DFT results

Within DFT-r2SCAN, NiAs-type IrTe is found to have a density of 13.10 g/cm³, an energy above competing phases of 333 meV/atom, a cohesive energy of 4.62 eV/atom and a states at Fermi level of 0.48 per eV per atom.
I7 Nb2 (C2) was studied in r2SCAN+rVV10, where its density equals 5.46 g/cm³, its energy above competing phases equals 73 meV/atom and its cohesive energy equals 3.16 eV/atom.
Mn4 Ni3 O8 (R-3m) was studied in r2SCAN+U, where its density equals 5.56 g/cm³ and its energy above competing phases equals 41 meV/atom.
Within DFT-r2SCAN, bismuth oxysulfide (Bi2O2S) (I4/mmm) is found to have a density of 9.03 g/cm³, an energy above competing phases of -25 meV/atom and a cohesive energy of 3.68 eV/atom.
Within DFT-PBE, Nb4SiSb2 (I4/mcm) is found to have a density of 7.91 g/cm³, an energy above competing phases of -8 meV/atom, a cohesive energy of 5.87 eV/atom and a states at Fermi level of 0.65 per eV per atom.
Within r2SCAN+U, Cl4 Mn1 Sr1 (I4_1/a) is found to have a density of 2.98 g/cm³ and an energy above competing phases of 16 meV/atom.
Li2Mg5Ni3O10 (P-1) was studied in DFT-r2SCAN, where its density equals 4.40 g/cm³, its energy above competing phases equals 21 meV/atom and its cohesive energy equals 4.92 eV/atom.
Within DFT-PBE, B2 Lu4 O9 (P1) is found to have a density of 7.76 g/cm³, an energy above competing phases of 39 meV/atom and a cohesive energy of 6.99 eV/atom.
Bi2 I1 Pt1 (R-3m) (no spin) was studied in DFT-r2SCAN, where its density equals 10.02 g/cm³, its cohesive energy equals 3.19 eV/atom and its states at Fermi level equals 0.43 per eV per atom.
As2 Cs1 Ta1 (I-42d) was studied in r2SCAN+rVV10, where its density equals 5.22 g/cm³, its energy above competing phases equals 294 meV/atom and its cohesive energy equals 4.16 eV/atom.
Experiment gives Al1 Li1 O6 Si2 (spodumene, C2/c) a density of 3.188 g/cm³ (298 K, X-ray). Within r2SCAN+D4, Al1 Li1 O6 Si2 (P1) is found to have a density of 2.11 g/cm³ and an energy above competing phases of 56 meV/atom.
Within DFT-r2SCAN, N1 Sn1 Th3 (Pm-3m) is found to have a density of 11.06 g/cm³, an energy above competing phases of 95 meV/atom, a cohesive energy of 6.07 eV/atom and a states at Fermi level of 0.99 per eV per atom.
PbHfO3 (Pnma) was studied in r2SCAN+rVV10, where its density equals 9.85 g/cm³ and its cohesive energy equals 6.38 eV/atom.
Ag1 Cu1 F5 Rb1 (C2/c) was studied in r2SCAN+rVV10, where its density equals 4.92 g/cm³, its energy above competing phases equals 39 meV/atom, its cohesive energy equals 3.57 eV/atom and its states at Fermi level equals 0.15 per eV per atom.
In experiments on CsCaBr3 (Pm-3m), the density is 3.72 g/cm³ (Eu2+-doped). Within r2SCAN+rVV10, cubic perovskite cesium calcium bromide is found to have a density of 3.79 g/cm³, an energy above competing phases of -14 meV/atom and a cohesive energy of 3.74 eV/atom.
As measured, RbCoO2 (orthorhombic, Pbca) has a density of 4.46 g/cm³ (powder, directly measured, not X-ray density). RbCoO2 (P21/c) was studied in r2SCAN+U, where its density equals 4.17 g/cm³.
Au4 Ti1 (I4/m) was studied in DFT-PBE, where its density equals 16.00 g/cm³, its energy above competing phases equals -24 meV/atom, its cohesive energy equals 3.79 eV/atom and its states at Fermi level equals 0.51 per eV per atom.
CsLiSO4 (P4/nbm) was studied in DFT-r2SCAN, where its density equals 3.11 g/cm³, its energy above competing phases equals 106 meV/atom and its cohesive energy equals 4.32 eV/atom.
Within DFT-r2SCAN, BaMn(CO3)2 (R-3c) is found to have a density of 4.02 g/cm³, an energy above competing phases of 11 meV/atom and a cohesive energy of 5.84 eV/atom.
B2 C1 S1 (Pna2_1) was studied in DFT-r2SCAN, where its density equals 3.08 g/cm³ and its cohesive energy equals 5.96 eV/atom.
Within DFT-r2SCAN, Cr1 La1 O6 Re1 (F-43m) is found to have a density of 7.04 g/cm³, an energy above competing phases of 85 meV/atom, a cohesive energy of 6.02 eV/atom and a states at Fermi level of 0.19 per eV per atom.
Cr1 Mn1 O3 (P-1) was studied in DFT-r2SCAN, where its density equals 5.20 g/cm³ and its cohesive energy equals 5.28 eV/atom.
Au1 B1 F4 (Ccc2) was studied in DFT-r2SCAN, where its density equals 4.70 g/cm³, its energy above competing phases equals 62 meV/atom and its cohesive energy equals 4.38 eV/atom.
Sr4Fe3MoO12 (Cm) was studied in r2SCAN+U, where its density equals 5.25 g/cm³ and its energy above competing phases equals 59 meV/atom.